| Crystal | Functional | Result |
|---|---|---|
| homogeneous gas-phase protolytic reaction between ScCl3 and CH3OH producing Sc(CH3O)Cl2 and HCl | ωB97X-D3(BJ) | length of the reacting Sc–Cl bond in the first reactant 2.27 Å; Mayer bond order (MBO) of the reactive Sc–Cl bond in the first reactant 1.09; Hirshfeld stockholder charge of the first reactant's scandium atom 0.70 e; bond distance d(H–O) (reactant 2, reacting bond) 0.96 Å; Mayer bond index for the H-O bond that reacts in the second reactant 0.98 |
| the gas-phase ligand exchange ScCp2Cl + AlH3 → ScHCp2 + AlH2Cl | ωB97X-D3(BJ) | length of the reacting Sc–Cl bond in the first reactant 2.37 Å; Mayer bond order (MBO) of the reactive Sc–Cl bond in the first reactant 1.00; Hirshfeld stockholder charge of the first reactant's scandium atom 0.44 e; bond distance d(Al–H) (reactant 2, reacting bond) 1.59 Å; Mayer bond index for the Al-H bond that reacts in the second reactant 0.95; net atomic charge of Al in the second reactant from Hirshfeld analysis 0.49 e |